Calculated properties

crystal  symmetry  system  method  E_vac − EF [eV]
NiPdSi2(010) surface  Pmc2_1  slab thickness = 5.8 Å  GGA-PBEsol  4.35
Ba2IrO4(001) surface  I4/mmm  slab thickness = 6.5 Å  optB88-vdW  2.07
B20 cobalt monogermanide(001) surface  -  slab thickness = 7.0 Å  r²SCAN  4.54
NiSn2Zn  -  (10-10)-oriented film, roughly 7 angstroms thick  GGA-PBE  4.16